Computed values

tetragonal KCuCl₂ (space group I4̄2d) (-0.75% biaxial strain in the (001) plane) was studied in PBEsol, where its static dielectric constant ε_0 equals 9.
Within MACE-MPA-0 (machine-learned potential), orthorhombic PbCu₂O₃ (space group Cmmm) (on the lattice of BaCu2O3) (remark: without LO-TO splitting) is found to have a top zone-centre optical mode of 516 1/cm.